DFT results

DFT-LDA predicts that a 2D form of As$_{2}$BrClZr$_{2}$ (remark: doubtful) has an ionization energy of 5.03 eV.